DFT results

At the scalar-relativistic LDA level, a free pair of neutral rubidium and lanthanum atoms (lowest electronic state found, classical scattering, repulsive part of the potential, vs. center-of-mass energy) (remark: not checked against measurements) shows a transport cross section at 100 eV of 5.79 Å², a transport cross section at 300 eV of 3.51 Å², a transport cross section at 1000 eV of 1.87 Å² and a transport cross section at 3000 eV of 0.994 Å².

At the rev-vdW-DF2 level, Ru(cyclo[CCHCHCHCH])Cp adsorbed on Ru(10-11) (remark: this method missed its lab check) shows a reaction energy of formation from solid ruthenium, gaseous CH4 and gaseous H2 of 8.29 eV.

At the DFT-r2SCAN level, Mg segregated at the Σ5 (310)[001] symmetric tilt grain boundary in fcc Al (replacing the most tightly squeezed aluminum atom, one solute atom for every 1.01 nm²) (remark: this method missed its lab check) shows an E_seg relative to a substitutional site in bulk Al (negative if bound) of 0.01 eV.

At the r2SCAN-D4//ωB97X-D3(BJ) level, the gas-phase dissociation TiOBr2 → TiBr2 + O (remark: not checked against measurements) shows a BDE at 0 K of 6.82 eV.

At the transition-state theory on r2SCAN+rVV10 level, B2H6 adsorbed on dehydrated surface of amorphous SiO2 bearing strained, exposed Si centers and 1.4 free OH groups per square nanometer (A = 1.45 nm² per cell) (remark: not checked against measurements; one patch of a glass that a learned potential made; the slab has a lower form) shows an activation energy of non-dissociative desorption at 250 °C (Arrhenius) of 0.28 eV, a log10 of the desorption prefactor of the molecularly adsorbed species in s⁻¹ at 250 °C of 14.3, a log10(k_des/s⁻¹) for molecular desorption at 150 °C of 11.0, a log10(k_des/s⁻¹) for molecular desorption at 250 °C of 11.7, a log10(k_des/s⁻¹) for molecular desorption at 350 °C of 12.1 and a log10(k_des/s⁻¹) for molecular desorption at 450 °C of 12.4.

According to r2SCAN+rVV10//rev-vdW-DF2, the MoO2Cl2 + B → MoO2Cl + BCl reaction with all species adsorbed on Mo(110) (remark: this method puts whole depositions too far uphill) has a reaction energy relative to isolated adsorbed species, without coadsorbate interactions of 0.45 eV.

At the r2SCAN on r2SCAN+rVV10 geometries level, a surface Si atom (bonded to 3 Co and 3 Si, and to O of the adsorbate; 0.1 Å below the adsorbate-free surface's top heavy atom) beside reacted AlMe2(OiPr) (split into C4H10AlO (on Co and Si) and CH3 (on Si)) on adsorbate-free (111) surface of CoSi2 with Si/Co/Si as its top three atomic layers (θ = 0.91 nm⁻²) (remark: other products may be lower) shows a ground-state Bader charge of Si of 1.03 e and a net Bader charge of the core-ionized silicon atom, core-hole charge included of 0.17 e.

At the r2SCAN on HSE06 geometries level, a pair made of N at the O position and the H interstitial in monoclinic zirconium dioxide (charge -1, spin 1/2, on the O site with 3 Zr at a mean 2.09 Å, about C1 symmetry, nucleus: Zr with 7 O at 2.03 to 2.30 Å, 3.97 Å from the atom with the most spin) (remark: this charge is never the stable one) shows a spin-up minus spin-down electron count in the atom's Voronoi cell of 0.032 electrons.